Simulation summary

crystal  space group  functional  remark  ΔH_mix relative to YTaO4 (P2/c) and ScTaO4 (P2/c) [meV/atom]
monoclinic YScTa2O8  P2, No. 3  DFT-PBE  doubtful: it includes the strain energy of another functional's geometry  15.79